First-principles data

We ran r2SCAN+rVV10 on At6 Li5 Na1 in No. 12 and found that its volume is 30.4 Å³ per atom.

We ran r2SCAN+rVV10 on RuBr2Cl2 in Cmmm and found that its volume is 25.0 Å³ per atom.

We ran DFT (r2SCAN) on Ga3 Ge4 Mg1 Sr2 in No. 115 and found that its volume is 22.2 Å³ per atom.

We ran r2SCAN+U+rVV10 on Cl8 Co2 Rb3 in No. 166 and found that its volume is 29.0 Å³ per atom.

When P4 Sc1 Y1 Zr2 in No. 10 is calculated with DFT (r2SCAN), the volume is 19.5 Å³ per atom.

When Dy1 K2 Sb1 Te4 in No. 10 is calculated with r2SCAN+rVV10, the volume is 35.0 Å³ per atom.

We ran DFT (r2SCAN) on Co1 Mg2 Rh9 in No. 123 and found that its volume is 13.9 Å³ per atom.

When As2 Cr1 O2 Y2 Zn1 in No. 115 is calculated with DFT (r2SCAN), the volume is 17.2 Å³ per atom.

We ran r2SCAN+rVV10 on Cl6 La1 Rb3 in No. 148 and found that its volume is 36.9 Å³ per atom.

We ran DFT (r2SCAN) on Mg7 Y1 in No. 225 and found that its volume is 24.5 Å³ per atom.

We ran DFT (r2SCAN) on Ba2 Mg1 O6 Ta1 in No. 225 and found that its volume is 13.8 Å³ per atom.

When Ba1 Cu2 F8 in No. 2 is calculated with DFT (r2SCAN), the volume is 14.0 Å³ per atom.